Pm-3m LaPd3(111) on P63mc AlN(10-10) was studied in r2SCAN+rVV10 (remark: this method failed a lab check: work of separation), where its work of separation equals 2.49 J/m².